hybrid DFT (HSE06) run on wurtzite gallium nitride, indium substituting for gallium next to a missing gallium atom (InGa–VGa), charge -2, spin 1/2, about Cs symmetry, nucleus: Ga with 4 N at 1.85 to 1.99 Å, 3.84 Å from the atom with the most spin, mean of 2 alike (remark: the isotropic part lacks core polarization) finished: smallest-magnitude principal value of the ⁶⁹Ga hyperfine tensor = -5.77 MHz, intermediate-magnitude principal value of the ⁶⁹Ga hyperfine tensor = -6.53 MHz, largest-magnitude principal value of the ⁶⁹Ga hyperfine tensor = -6.72 MHz